Simulation summary

DFT (r2SCAN) run on CoPt2RuSi4 in Pm, at 6 GPa finished: net magnetization = 0.03 Bohr magnetons per atom
hybrid DFT (HSE06) run on ordered TiPtSi0.5Ge0.5 in P-4m2, #115, uniaxial strain ∥ [100]: -3.6% finished: calculated direct band gap = 1.411 eV
SevenNet-l3i5 (machine-learned potential) run on HfTaW4 in F-43m, #216 finished: softest optical mode frequency at q = 0 (negative if unstable) = 81.21 1/cm
PBE+D3 run on CaHgBi in F-43m, #216, keeping the CaAuBi lattice finished: calculated bandgap = 0.00 eV
DFT (PBEsol) run on SiGe2C in P-4m2 finished: mean atomic volume = 16.4 Å³ per atom
HSE06@PBE run on wurtzite CdSe in P63mc finished: calculated bandgap = 1.45 eV [measured: band gap = 1.74 eV (α, 298 K)]
DFT (PBE) run on beta-tin nitride finished: mean atomic volume = 17.2 Å³ per atom
PBEsol+U run on titanium dioxide in Pnma, #62, [100]–[010] shear strain: +1.5% (remark: doubtful: the result may have an error that comes from the set-up or the analysis) finished: effective mass of electrons = 2.70 mₑ [measured: unstrained TiO2 (anatase, I41/amd): electron mass = 1 m_e (smallest effective mass, slightly oxygen-deficient)]
DFT (PBEsol) run on NiCu2Li in P4/mmm, #123 finished: formation energy from the elements = 0.01 eV per atom
MACE-MPA-0 (machine-learned potential) run on Zr2Ta3N5 in R-3m, #166 finished: formation energy from the elements = -1.27 eV per atom
r2SCAN+D3(BJ) run on phosphorus in Cmce, #64, pressurized to 1 GPa (remark: doubtful: it relaxed to a cell whose proportions differ from the given one's by over 8%) finished: near-Fermi-level density of states (DOS, window half-width ≈ 0.2 eV) = 0.019 states/eV per atom
LAK run on ordered Sn0.5Ge0.5O2 in Pmn21, #31, (010)-plane biaxial strain: +2% finished: directional harmonic mean hole mass ⟨1/mh*⟩⁻¹ = 1.710 mₑ